{"compound": "amorphous InGaO_x (In/Ga = 2/1)", "system": "In atom (bonded to 5 O; to 6 O without the defect; 2.34 Å from the defect) at an O vacancy holding one H (charge -1; as H on metal; the missing O was bonded to 4 In; nearest metals In at 2.1 Å, In at 2.2 Å, In at 2.3 Å, In at 2.4 Å and Ga at 2.7 Å)", "method": "LAK on r2SCAN geometries", "remark": "such values missed their lab check, which had only other elements; a learned potential made the glass; it may ionize in a larger cell; metals trap two of the electrons, and in HSE06 such forms are almost never as stable as charge +1", "quadrupole coupling C_Q of ¹¹⁵In [MHz]": -222}
{"compound": "NH2/NH-terminated β-Si3N4(0001) with 6.0 NH2 nm⁻² and 6.0 NH nm⁻²", "system": "N atom (in a molecule with no bond to the surface; bonded to 2 C and Hf; accepting an H bond from N; one of 4 alike) of intact adsorbed Hf(NEtMe)4, areal coverage of 0.67 per square nanometer", "method": "HSE06 ΔSCF on r2SCAN+rVV10 geometries", "remark": "not checked against measurements", "core-level N 1s binding-energy shift (relative to N bonded to 2 C and Hf in gaseous Hf(NEtMe)4) [eV]": -0.67}
{"compound": "Al(CH3)3* ⟶ Al(CH3)2* + CH3* on Al/Ir-terminated IrAl(110) with a PF3 areal density of 2.9 per nm²", "system": "slab cell with a surface area of 1.02 nm²", "method": "harmonic transition-state theory on rev-vdW-DF2", "remark": "this method missed its lab check on clean surfaces' barriers; a bond is so stretched that an adsorbate may be little more than its pieces; no saddle, as the path falls straight to the products", "log10 of the backward rate constant in s⁻¹ (300 °C, per site at unit coverages)": 6.1}
{"compound": "MgO", "system": "gallium-for-magnesium substitution adjacent to a scandium-for-magnesium substitution, charge +1, spin 1/2, about C2v symmetry, nucleus: Mg with 6 O at 2.02 to 2.15 Å, 4.38 Å from the atom with the most spin, mean of 2 alike", "method": "PBEsol on HSE06 geometries", "remark": "this charge is never the stable one; the isotropic part lacks core polarization", "isotropic ²⁵Mg hyperfine coupling a [MHz]": -8.41, "axial ²⁵Mg hyperfine coupling b (A∥ = a + 2b) [MHz]": -0.32}
{"compound": "Ga vacancy near the Si3N4/Al0.25Ga0.75N interface, polar faces", "system": "site in Al0.25Ga0.75N, distance to interface 1 = 3.2 Å, Al0.25Ga0.75N(0001) metal face next to Si3N4", "method": "HSE06", "remark": "one site in one model; a metastable level; a broken-symmetry spin state; this method missed its lab check", "transition level above valence band of Al0.25Ga0.75N (+1/0) [eV]": 0.92}
{"compound": "a single Co adatom on bare WC(0001), ending in W", "method": "r2SCAN+rVV10", "distance to the nearest W atom (at the easiest hop's saddle) [Å]": 2.40, "height above the clean surface's outermost atom (at the easiest hop's saddle) [Å]": 1.87, "Bader charge (at the easiest hop's saddle) [e]": -0.18, "magnitude of its Hirshfeld spin moment (at the easiest hop's saddle) [μB]": 1.97}
{"compound": "AlP:Ge (F-43m, N_Ge = 7.6×10²⁰ cm⁻³, 3.12% of P sites)", "system": "neutral dopant in a -43m configuration, repeated periodically, cell clamped at the dopant-free r2SCAN lattice, SO coupling ignored", "method": "HSE06 on r2SCAN geometries", "remark": "not checked against measurements; another form is close in energy, and other methods may prefer it; its carriers are neither clearly free nor bound; the valence band edge is ill-defined", "computed mean energy of the second-lowest minority-spin Ge p level in the gap (above the valence band edge) [eV]": 0.45, "computed bottom of the second-lowest minority-spin Ge p level in the gap (above the valence band edge) [eV]": 0.45, "computed top of the second-lowest minority-spin Ge p level in the gap (above the valence band edge) [eV]": 0.45, "filling of the second-lowest minority-spin Ge p level in the gap [%]": 50, "share on Ge of the second-lowest minority-spin Ge p level in the gap [%]": 30}
{"compound": "cubic RuSi", "space_group": "Pm-3m", "system": "constant hydrostatic P = −2 GPa, tension ∥ [111], other σij relaxed, σ and ε referenced to the state under P alone", "method": "RPBE", "true tensile stress (at 1% tensile strain) [GPa]": 1.69, "true tensile stress (at 2.5% tensile strain) [GPa]": 4.18, "true tensile stress (at 5% tensile strain) [GPa]": 7.90}